Computed values

| crystal | case | method | remark | result |
|---|---|---|---|---|
| CCHCHCCCO* dissociation into CCHCHCC* and CO* on Rh(211) | - | harmonic transition-state theory on r2SCAN+rVV10//rev-vdW-DF2 | the same calculation in rev-vdW-DF2 missed its lab check on barriers; the slab's lower magnetic state isn't used | base-10 logarithm of the forward reaction rate constant in s⁻¹ at 200 °C 10.5; base-10 logarithm of the forward reaction rate constant in s⁻¹ at 300 °C 11.1; base-10 logarithm of the forward reaction rate constant in s⁻¹ at 400 °C 11.6; log10(k_rev/s⁻¹) at 300 °C, per site at unit coverages -0.6 |
| cyclo[C(CCH)CHCH(O)CHCHCH]* + * → cyclo[C(CC)CHCH(O)CHCHCH]* + H* over Mo(111) | - | harmonic transition-state theory on RPBE//rev-vdW-DF2 | - | base-10 logarithm of the forward reaction rate constant in s⁻¹ at 200 °C 10.1; base-10 logarithm of the forward reaction rate constant in s⁻¹ at 300 °C 10.7; base-10 logarithm of the forward reaction rate constant in s⁻¹ at 400 °C 11.1; log10(k_rev/s⁻¹) at 300 °C, per site at unit coverages 4.3 |
| Ti(CH3)Cl3(ads) + AlI2(ads) → Ti(CH3)Cl2(ads) + AlClI2(ads) on Al-terminated γ-TiAl(110) | - | harmonic transition-state theory on rev-vdW-DF2 | this method missed its lab check on barriers | log10 of the forward reaction rate per site in s⁻¹ at unit coverages and 200 °C 8.4; log10 of the forward reaction rate per site in s⁻¹ at unit coverages and 300 °C 9.2; log10 of the forward reaction rate per site in s⁻¹ at unit coverages and 400 °C 9.8; log10(k_rev/s⁻¹) at 300 °C, per site at unit coverages 12.0 |
| the reaction CH3N* → CH3* + N* on Ru(10-15) | - | harmonic transition-state theory on r2SCAN+rVV10//rev-vdW-DF2 | the same calculation in rev-vdW-DF2 missed its lab check on barriers | base-10 logarithm of the forward reaction rate constant in s⁻¹ at 200 °C -0.3; base-10 logarithm of the forward reaction rate constant in s⁻¹ at 300 °C 2.1; base-10 logarithm of the forward reaction rate constant in s⁻¹ at 400 °C 3.8; log10(k_rev/s⁻¹) at 300 °C, per site at unit coverages -4.5 |
| SiH3SiHSiH3* → SiH3SiH* + SiH3* on hex. MoSi2(10-11) (Si-term.) | - | harmonic transition-state theory on rev-vdW-DF2 | this method missed its lab check on barriers; a lower path, on which other bonds change too, may exist; the barrier may be far too high, as the path may not begin at the reactant's lowest pose | base-10 logarithm of the forward reaction rate constant in s⁻¹ at 200 °C 7.0; base-10 logarithm of the forward reaction rate constant in s⁻¹ at 300 °C 7.9; base-10 logarithm of the forward reaction rate constant in s⁻¹ at 400 °C 8.5 |
| CH3(ads) → CH2(ads) + H(ads) on NiSi(010) (Ni/Si termination, b < a < c) | - | harmonic transition-state theory on optB88-vdW//rev-vdW-DF2 | the same calculation in rev-vdW-DF2 missed its lab check on barriers | base-10 logarithm of the forward reaction rate constant in s⁻¹ at 200 °C -2.2; base-10 logarithm of the forward reaction rate constant in s⁻¹ at 300 °C 0.3; base-10 logarithm of the forward reaction rate constant in s⁻¹ at 400 °C 2.2; log10(k_rev/s⁻¹) at 300 °C, per site at unit coverages 0.0 |
| reaction RuF5* + AlH3* → AlH3F* + RuF4* on the Al-terminated RuAl(100) surface | - | harmonic transition-state theory on RPBE//rev-vdW-DF2 | - | log10 of the forward reaction rate per site in s⁻¹ at unit coverages and 200 °C 5.2; log10 of the forward reaction rate per site in s⁻¹ at unit coverages and 300 °C 6.7; log10 of the forward reaction rate per site in s⁻¹ at unit coverages and 400 °C 7.7; log10(k_rev/s⁻¹) at 300 °C, per site at unit coverages -12.2 |
| F atom transfer from adsorbed TaF5 to the Al-terminated Al3Ta(110) surface, leaving TaF4* | - | harmonic transition-state theory on RPBE//rev-vdW-DF2 | - | base-10 logarithm of the forward reaction rate constant in s⁻¹ at 200 °C 12.2; base-10 logarithm of the forward reaction rate constant in s⁻¹ at 300 °C 12.3; base-10 logarithm of the forward reaction rate constant in s⁻¹ at 400 °C 12.4; log10(k_rev/s⁻¹) at 300 °C, per site at unit coverages 9.1; log10 of the reactive sticking probability at 300 °C 0.0 |
| NH2(ads) → NH(ads) + H(ads) on Ir(211) with a preadsorbed NH density of 9.1 nm⁻² | 1.09 nm² cell | harmonic transition-state theory on r2SCAN+rVV10//rev-vdW-DF2 | the same calculation in rev-vdW-DF2 missed its lab check on clean surfaces' barriers; the layer rearranges into a higher form than its reference, and a lower one may exist | base-10 logarithm of the forward reaction rate constant in s⁻¹ at 200 °C 2.1; base-10 logarithm of the forward reaction rate constant in s⁻¹ at 300 °C 4.0; base-10 logarithm of the forward reaction rate constant in s⁻¹ at 400 °C 5.4; log10(k_rev/s⁻¹) at 300 °C, per site at unit coverages 8.5 |
| reaction cyclo[C(CCH2)CCHCHCH]* → cyclo[CCCHCHCH]* + CH2C* on Ru/Si-terminated CsCl-type RuSi(110) | - | harmonic transition-state theory on RPBE//rev-vdW-DF2 | - | base-10 logarithm of the forward reaction rate constant in s⁻¹ at 200 °C -2.7; base-10 logarithm of the forward reaction rate constant in s⁻¹ at 300 °C 0.1; base-10 logarithm of the forward reaction rate constant in s⁻¹ at 400 °C 2.1; log10(k_rev/s⁻¹) at 300 °C, per site at unit coverages 6.0 |
| CHNH2* → NH2* + CH* on Si-terminated CoSi2(111) | - | harmonic transition-state theory on RPBE//rev-vdW-DF2 | - | base-10 logarithm of the forward reaction rate constant in s⁻¹ at 200 °C 5.3; base-10 logarithm of the forward reaction rate constant in s⁻¹ at 300 °C 6.7; base-10 logarithm of the forward reaction rate constant in s⁻¹ at 400 °C 7.7; log10(k_rev/s⁻¹) at 300 °C, per site at unit coverages 5.7 |
| reaction ring-C6* → chain-C6* on Si-terminated PtSi(011) (axes b < a < c) | chain-C6: a chain of bare carbon atoms, ring-C6: a ring of bare carbon atoms | harmonic transition-state theory on optB88-vdW//rev-vdW-DF2 | the same calculation in rev-vdW-DF2 missed its lab check on barriers; the surface itself rearranges | base-10 logarithm of the forward reaction rate constant in s⁻¹ at 200 °C 9.9; base-10 logarithm of the forward reaction rate constant in s⁻¹ at 300 °C 10.5; base-10 logarithm of the forward reaction rate constant in s⁻¹ at 400 °C 10.9; lg(k_rev/s⁻¹) at 300 °C -1.8 |
| H atom transfer from adsorbed SiH3Br to the Si-terminated Mo5Si3(110) surface, leaving SiH2Br* | - | harmonic transition-state theory on RPBE//rev-vdW-DF2 | the barrier may be too low, as DFT didn't follow the whole path; it probably has a faster way to split | base-10 logarithm of the forward reaction rate constant in s⁻¹ at 200 °C 12.7; base-10 logarithm of the forward reaction rate constant in s⁻¹ at 300 °C 12.7; base-10 logarithm of the forward reaction rate constant in s⁻¹ at 400 °C 12.7; log10(k_rev/s⁻¹) at 300 °C, per site at unit coverages 6.4; log10 of the reactive sticking probability at 300 °C -0.1 |
| H atom transfer from adsorbed CH3C(CH2)NH2 to the Al-terminated θ-CuAl2(001) surface, leaving CH2C(CH2)NH2* | - | harmonic transition-state theory on optB88-vdW//rev-vdW-DF2 | the same calculation in rev-vdW-DF2 missed its lab check on barriers | base-10 logarithm of the forward reaction rate constant in s⁻¹ at 200 °C -1.4; base-10 logarithm of the forward reaction rate constant in s⁻¹ at 300 °C 1.3; base-10 logarithm of the forward reaction rate constant in s⁻¹ at 400 °C 3.1; log10(k_rev/s⁻¹) at 300 °C, per site at unit coverages 4.4; log10 of the reactive sticking probability at 300 °C -1.5 |
| dissociation of CH3CH* into CH3C* and H* on N-terminated ε-TaN(10-11) | - | harmonic transition-state theory on RPBE//rev-vdW-DF2 | - | base-10 logarithm of the forward reaction rate constant in s⁻¹ at 200 °C 9.9; base-10 logarithm of the forward reaction rate constant in s⁻¹ at 300 °C 10.5; base-10 logarithm of the forward reaction rate constant in s⁻¹ at 400 °C 10.9; log10(k_rev/s⁻¹) at 300 °C, per site at unit coverages 3.1 |
| elementary step TiI2* → TiI* + I* on the Si-terminated (210) surface of TiSi (cell with b < c < a) | - | harmonic transition-state theory on optB88-vdW//rev-vdW-DF2 | the same calculation in rev-vdW-DF2 missed its lab check on barriers | base-10 logarithm of the forward reaction rate constant in s⁻¹ at 200 °C 0.4; base-10 logarithm of the forward reaction rate constant in s⁻¹ at 300 °C 2.6; base-10 logarithm of the forward reaction rate constant in s⁻¹ at 400 °C 4.1; log10(k_rev/s⁻¹) at 300 °C, per site at unit coverages 10.7 |